Simulation summary

r2SCAN gives He bound to a monovacancy in Al in Fm-3m, No. 225 (He next to 12 Al) a lowest of the three local vibrational mode energies of He (host atoms fixed) of 47 meV, a He LVM energy (middle of 3 modes, fixed host) of 47 meV and a highest He vibrational frequency ħω in the rigid-lattice approximation of 47 meV. r2SCAN predicts that a He_{i} center in AlN2Ti in I41/amd, No. 141 (most stable site, He next to 2 Ti and 4 N and 2 Al) has a lowest of the three local vibrational mode energies of He (host atoms fixed) of 105 meV, a He LVM energy (middle of 3 modes, fixed host) of 109 meV and a highest He vibrational frequency ħω in the rigid-lattice approximation of 118 meV.